First-principles data

[DD-RSH-CAM] hawleyite (cadmium sulfide), Cd-site vanadium: nearest-neighbour V–S distance, charge state +1 = 2.37 angstrom, V dopant offset from the lattice site at q = +1 = 0.02 angstrom, nearest-neighbour V–S distance, charge state 0 = 2.49 angstrom, V dopant offset from the lattice site at q = 0 = 0.09 angstrom